| Crystal | Space group | Case | Method | Remark | E_surf [J/m^2] | experiment |
|---|---|---|---|---|---|---|
| lanthanum yttrium oxide(010) slab | P2₁/m, #11 | 7.5 Å film | DFT (PBEsol) | doubtful: it includes the strain energy of another functional's geometry | 1.18 | - |
| dizirconium silicide(100) slab | I4/mcm, #140 | 13.1 Å film | DFT (PBEsol) | - | 2.65 | - |
| InAl₂Sb₃(112̄0) slab | P3m1, #156 | 4.5 Å film | DFT-LDA | doubtful: it includes the strain energy of another functional's geometry | 0.56 | - |
| alpha-magnesium hydride(100) slab | - | 13.5 Å film | PBE+D3(BJ) | doubtful: it includes the strain energy of another functional's geometry | 0.83 | - |
| Pd₂Au₃(100) slab | C2/m, #12 | 4.0 Å film | rev-vdW-DF2 | doubtful: it includes the strain energy of another functional's geometry | 1.53 | - |
| CoNiCu₂(100) slab | I4̄m2, #119 | 5.3 Å film | EAM (force field) | - | 1.74 | - |
| rutile-type zirconium oxide(100) slab | P4₂/mnm, #136 | 9.8 Å film | r2SCAN meta-GGA | doubtful: it includes the strain energy of another functional's geometry | 1.31 | ZrO2 (amorphous): mean surface energy 0.7 J/m² (surface enthalpy, derived from calorimetric data) |
| LaAgCu | P-6m2 | (11-20) surface, 4.6 Å film | MACE-MPA-0 (machine-learned potential) | - | 0.85 | - |
| L10 iron palladium(110) slab | P4/mmm, #123 | 5.7 Å film | MACE-MPA-0 (machine-learned potential) | - | 1.69 | - |
| CaMg₂Bi₂(0001) slab | P3̄m1, #164 | 7.6 Å film | PW91 | doubtful: it includes the strain energy of another functional's geometry | 0.49 | - |
| L11 PtCu(101̄0) slab | R3̄m, #166 | 6.3 Å film | DFT (PBE) | - | 1.76 | - |
| HfZr₂N₃(010) slab | Immm, #71 | 6.8 Å film | r2SCAN meta-GGA | - | 1.60 | - |
| In2Ga2AlP5 | Imm2 | (010) surface, 4.0 Å film | DFT-LDA | doubtful: it includes the strain energy of another functional's geometry | 0.74 | - |
| wurtzite aluminium phosphide(112̄0) slab | - | 3.9 Å film | SevenNet-0 (machine-learned potential) | - | 0.65 | - |
| LaMn₂Si₂(101) slab | I4/mmm, #139 | 11.1 Å film | DFT-LDA | doubtful: it includes the strain energy of another functional's geometry | 2.00 | - |
| CoPd(100) slab | Pmmn, #59 | 6.6 Å film | r2SCAN meta-GGA | doubtful: it includes the strain energy of another functional's geometry | 1.79 | - |